Simulation summary

At the r2SCAN with HSE06's shift level, melt-quenched amorphous Si₂₇Ge₁₃Te₆₀ (remark: a learned potential made the glass; this method failed a lab check: Tauc gap, between like materials) shows a theoretical Tauc gap of 1.000 eV. At the r2SCAN+rVV10 level, melt-quenched amorphous Sb₅₀As₁₆Te₃₄ (remark: a learned potential made the glass) shows a ρ of 5.933 g cm⁻³, a Young's modulus (Y) of 25.060 GPa, a CN_avg of 2.847, an avg. bond length of 2.834 Å and a ΔE_f of 0.062 eV/atom.